Computed values

We ran GGA-PBEsol on Ga$_2$Al$_3$As$_3$Sb$_2$ [R3m] (+3% biaxial strain in the (11-20) plane) and found that its cell length a is 4.229 Å, its c-axis lattice parameter is 52.46 Å, its ρ$_{calc}$ is 4.327 g/cm3, its ⟨d$_{NN}$⟩ is 2.548 Å, its minimum distance from As to its nearest neighbors is 2.506 Å and its distance from arsenic to the furthest atom in its first coordination sphere is 2.580 Å.